First-principles data

Formula  Space group  Method  Heat of formation [eV atom⁻¹]
Ti$_{19}$V$_{4}$O$_{48}$  C2/m  r²SCAN+U  -3.07